substitutional Zn at the Rh site of the Σ5 (310)[001] symmetric tilt grain boundary in CsCl-type RhAl (solute on the Rh site 2.1 Å away from the interface plane, boundary area of 0.84 nm² per solute atom) was studied in r2SCAN meta-GGA (remark: not checked against measurements), where its segregation energy from a substitutional site in bulk RhAl (negative if bound) equals -0.61 eV.